Calculated properties

r2SCAN+U+rVV10 gives trigonal LiTl$_2$CrCl$_6$ [P$\bar{3}$m1] a m* of holes parallel to the (001) plane of 2.4 mₑ and a c-axis hole effective mass of 11 mₑ.
r2SCAN+U predicts that trigonal MnPtTeO$_6$ [P$\bar{3}$1c] has a m* of holes parallel to the (001) plane of 4.1 mₑ and a c-axis hole effective mass of 11 mₑ.